DFT results

crystal  system  functional  remark  ¹⁷O C_Q [MHz]
amorphous InGaZnO4 generated with a cooling rate of 3 K/ps  O atom (bonded to 2 In, 1 Ga and 1 Zn; 3.13 Å from the defect) at an O vacancy (charge +2; the missing O was bonded to 2 Ga and 2 Zn; nearest metals Ga at 2.1 Å, Zn at 2.2 Å, Zn at 2.3 Å, Ga at 2.3 Å and In at 3.4 Å)  HSE06 on r2SCAN geometries  such values missed their lab check; a learned potential made the glass  -3.16